formula, symmetry, case, lab value, theory, calculated band gap [eV]
ZnO (zinc monoxide), -, "film, in (100) orientation,, thickness ≈ 11 Å, Mg substituted for the outermost Zn", -, HSEsol, 2.97
corundum-type gallium sesquioxide(0001) slab, -, 9.0-Å-thick slab, "bulk Ga2O3 (α, corundum, R-3c): band gap 5.1 eV", HSE06@PBE, 4.62
WAsBr, P6_3mc, "freestanding sheet, 3L", -, LDA, 0.00
TiO2 (titanium(IV) oxide), P3_221, -, TiO2 (phase not stated): band gap 3.2 eV (bulk), PBE0, 5.72
Ta2O5 (ditantalum pentoxide), Pmmn, -, Ta2O5 (phase not stated): band gap 3.9 eV, r2SCAN, 2.85
InGaAlAs3, P3m1, -, -, HSE06@PBE, 0.89
Ga4TeSe2S, P2/m, "freestanding sheet, 1L", -, PBE+D4, 1.47
SnSiO4, Cmmm, "(010) surface, 9.7 Å film", -, HSE06@PBE, 3.04
Pb3Sn2S5(010) slab, C2/m, 8.4-Å-thick slab, -, HSE06, 1.69
Si2CN4(100) slab, Aea2, 5.5-Å-thick slab, -, PBEsol, 3.57
h-MgO, P63/mmc, -, "MgO (phase not stated): band gap 7.8 eV (bulk value, approximate)", HSE06, 4.84
SnGeSeTe(010) slab, Cm, 10.4-Å-thick slab, -, PBEsol, 0.47